Computed values

Crystal  System  Functional  Remark  Solution energy (taking up hexagonal Nd2O3 and giving off rutile TiO2) [eV per Nd]  Change in vacuum-level discontinuity on dopant incorporation (surface near the dopants minus remote surface) [eV]
freestanding (110)-oriented rutile TiO2 (P42/mnm) film 6 cation layers thick  dopants in the second cation layer: 2 Nd for Ti and 1 O vacancy in a bare 2×1 cell of 38 Å²  PBEsol on r2SCAN+rVV10 geometries  not checked against measurements  0.452  0.21